Computed values

formula  symmetry  system  method  remark  surface energy [J/m²]
Pt3PdNi4(110) slab  P4mm  t_film = 7.6 Å  DFT-HSE06  doubtful: it includes the strain energy of another functional's geometry  1.62